Crystal  Case  Functional  Remark  ⁶⁷Zn quadrupole coupling constant (C_Q) [MHz]  Quadrupole asymmetry parameter η
amorphous InGaZnO4  Zn atom (with a share of the trapped electrons; neighbours O at 1.89 and 2.01 Å; nearest metal Ga at 2.48 Å; 1.63 Å from the defect) at an O vacancy (charge 0; the missing O was bonded to 1 Ga and 2 Zn; nearest metals Zn at 1.6 Å, Ga at 1.7 Å, Zn at 1.8 Å, Zn at 2.7 Å and Zn at 3.3 Å)  LAK on r2SCAN geometries  such values missed their lab check; a learned potential made the glass  41.7  0.29